Calculated properties

Co₄N [Pm3̄m, cubic], (001) biaxial strain, ε = +2.4% by SevenNet-l3i5 (machine-learned potential) -> strain energy 8.378 meV atom⁻¹, average in-plane stress (tensile positive) 5.712 GPa
TiSi₃C₄ [Amm2, orthorhombic], uniaxial strain ε = +2.25% along [010] by GGA-PBEsol -> strain energy 4.705 meV atom⁻¹, uniaxial stress σ (positive in tension) 6.166 GPa
TaInS2 [P-6m2], +2.4% uniaxial strain along [0001], other dimensions held by GGA-PBEsol (remark: doubtful) -> strain energy 5.032 meV atom⁻¹
Ga₂BN₂P [Imm2, orthorhombic], uniaxial strain ε = +1% along [001] by GGA-PBEsol -> strain energy 0.818 meV atom⁻¹, uniaxial stress σ (positive in tension) 2.364 GPa
SnGe₆Si [I4̄, tetragonal], (001) biaxial strain, ε = +2% by r²SCAN -> strain energy 7.453 meV atom⁻¹, average in-plane stress (tensile positive) 2.433 GPa
AlCsS₂ [C2/c, monoclinic], under uniaxial strain of +2.4% in the [010] direction, other dimensions fixed by MACE-MPA-0 (machine-learned potential) -> strain energy 1.136 meV atom⁻¹, uniaxial stress σ (positive in tension) 0.463 GPa
AlGaNP [P3m1, trigonal], uniaxial strain ε = -2.25% along [112̄0] by HSE -> strain energy 3.731 meV atom⁻¹, uniaxial stress σ (positive in tension) -3.556 GPa
L12 Co₃Ti, (110) biaxial strain, ε = +1.2% by MEAM (force field) -> strain energy 3.638 meV atom⁻¹, average in-plane stress (tensile positive) 4.094 GPa
AlIn₅As₂Sb₄ [P3m1, trigonal], (0001) biaxial strain, ε = +2% by MACE-MPA-0 (machine-learned potential) -> strain energy 7.127 meV atom⁻¹, average in-plane stress (tensile positive) 1.703 GPa
β-cristobalite SiO2 [I-42d], -0.8% biaxial strain in the (001) plane by r²SCAN -> strain energy 0.508 meV atom⁻¹, average in-plane stress (tensile positive) -0.327 GPa
Zn₃CaSeTe₃ [R3m, rhombohedral], (0001) biaxial strain, ε = -1.6% by DFT-LDA -> strain energy 4.268 meV atom⁻¹, average in-plane stress (tensile positive) -1.516 GPa
CuIrHf [Cmcm, orthorhombic], (010) biaxial strain, ε = -0.8% by PET-OMat-S (machine-learned potential) -> strain energy 1.642 meV atom⁻¹, average in-plane stress (tensile positive) -2.083 GPa
tetragonal GeO₂, +1.8% shear deformation between [001] and [100] by rigid-ion Morse (force field) -> strain energy 1.606 meV atom⁻¹, shearing stress 3.042 GPa
BaAl2O4 [P6322], -0.75% uniaxial strain along [1-100] by r²SCAN -> strain energy 0.301 meV atom⁻¹, uniaxial stress σ (positive in tension) -0.864 GPa
wurtzite AlN [P63mc], -2% uniaxial strain along [0001] by GGA-PBEsol -> strain energy 3.991 meV atom⁻¹, uniaxial stress σ (positive in tension) -5.908 GPa
GaIn₃P₃As [Pm, monoclinic], (001) biaxial strain, ε = -1.5% by PET-OMAD-S+D3(BJ) (machine-learned potential) -> strain energy 4.268 meV atom⁻¹, average in-plane stress (tensile positive) -1.931 GPa
Zn₂Mg₃Se₅ [I4̄m2, tetragonal], uniaxial strain ε = +3% along [110] by GGA-PBEsol -> strain energy 2.275 meV atom⁻¹, uniaxial stress σ (positive in tension) 1.038 GPa
RuPSe [P2₁/c, monoclinic], (001) biaxial strain, ε = +0.75% by r²SCAN -> strain energy 2.286 meV atom⁻¹, average in-plane stress (tensile positive) 2.930 GPa
tetragonal scheelite BiVO4 [I41/a], +2% uniaxial strain along [001] by GGA-PBEsol -> strain energy 1.836 meV atom⁻¹, uniaxial stress σ (positive in tension) 2.302 GPa
Ba3V2O8 [R-3m], -1% biaxial strain in the (0001) plane by r²SCAN -> strain energy 1.304 meV atom⁻¹, average in-plane stress (tensile positive) -1.334 GPa
NbTaHfC₂ [Imm2, orthorhombic], (001) biaxial strain, ε = -1% by MACE-MPA-0 (machine-learned potential) -> strain energy 3.988 meV atom⁻¹, average in-plane stress (tensile positive) -4.746 GPa
GeBi₄Te₇ [P3̄m1, trigonal], uniaxial strain ε = -1.6% along [112̄0] by GFN1-xTB (tight binding) -> strain energy 0.846 meV atom⁻¹, uniaxial stress σ (positive in tension) -0.608 GPa
AcCsF₄ [P4/mmm, tetragonal], uniaxial strain ε = +3% along [001] by GGA-PBEsol -> strain energy 3.213 meV atom⁻¹, uniaxial stress σ (positive in tension) 1.941 GPa
AlBP₂ [P4̄m2, tetragonal], uniaxial strain ε = -1% along [110] by PBEsol+D3(BJ) -> strain energy 0.598 meV atom⁻¹, uniaxial stress σ (positive in tension) -1.203 GPa
Ti3Co2Ir3 [P-62m], -3.6% uniaxial strain along [0001], other dimensions held by CHGNet 0.3.0 (machine-learned potential) -> strain energy 14.20 meV atom⁻¹, uniaxial stress σ (positive in tension) -10.16 GPa
GaIn₄P₂Sb₃ [R3m, rhombohedral], (0001)-plane biaxial strain: +2%, cell clamped out of plane by SevenNet-l3i5+D3(BJ) (machine-learned potential) -> strain energy 7.318 meV atom⁻¹, average in-plane stress (tensile positive) 1.879 GPa
fluorite-type LaH₂ [Fm3̄m, cubic], (110) biaxial strain, ε = +2% by PET-OMat-S (machine-learned potential) -> strain energy 4.724 meV atom⁻¹, average in-plane stress (tensile positive) 2.415 GPa
CoMn [Pm3̄m, cubic], (110) biaxial strain, ε = +1.2% by HSE (remark: doubtful) -> strain energy -9.752 meV atom⁻¹, average in-plane stress (tensile positive) -0.436 GPa
AlIn₃P₄ [R3m, rhombohedral], +1.5% shear deformation between [112̄0] and [0001] by r²SCAN -> strain energy 0.561 meV atom⁻¹, shearing stress 0.491 GPa
CdRb₂F₂I₂ [I4/mmm, tetragonal], (001)-plane biaxial strain: -1.5%, cell clamped out of plane by PBEsol+D3(BJ) -> strain energy 3.637 meV atom⁻¹, average in-plane stress (tensile positive) -1.343 GPa
tetragonal PtS, under uniaxial strain of +2% in the [100] direction, other dimensions fixed by r²SCAN -> strain energy 4.867 meV atom⁻¹, uniaxial stress σ (positive in tension) 4.114 GPa
K3ZnF6 [P-1], -1.5% biaxial strain in the (001) plane by HSE -> strain energy 0.949 meV atom⁻¹, average in-plane stress (tensile positive) -0.626 GPa